Compound; Case; Method; Rhodium–nitrogen distance for the bond that the reaction cleaves [angstrom]; Rh-N MBO (bond broken on reaction); Hydrogen–bromine distance for the bond that the reaction cleaves [angstrom]; H-Br MBO (bond broken on reaction); Separation of the rhodium and bromine atoms between which the reaction forms a bond [angstrom]; Mayer bond order (MBO) of the Rh–Br bond created during the reaction
product complex of the gas-phase protolysis Rh(Me-amd)(CO)2 + HBr → RhBr(CO)2 + HMe-amd; "singlet; HMe-amd: N,N'-dimethylacetamidine, Me-amd: N,N'-dimethylacetamidinate"; ωB97X-D3(BJ); 2.09; 0.37; 2.96; 0.00; 2.46; 0.76